DFT results

According to SevenNet-l3i5 (machine-learned potential), the Nb-In-Sn compound Nb$_6$InSn in No. 115 (2 + 2 superlattice) has a volume of 19.0 Å³/atom.